Within mBEEF, the (010) surface of K2CdSbH (space group P21/m) (7.2 Å film) is found to have an ionization potential of 3.60 eV.
Within DFT-LDA, the (11-20) surface of AlGeO3 (space group P-31m) (7.3 Å film) is found to have an ionization potential of 7.53 eV.
Within DFT (PBEsol), the (010) facet of Sr₂AlGeP (space group P2₁/m) (film thickness 8.5 Å) is found to have an ionization potential of 2.95 eV.
A neutral Br vacancy in a sheet of BiSeBr (36-atom cell) was studied in sX-LDA (remark: doubtful), where its ionization potential equals 5.57 eV.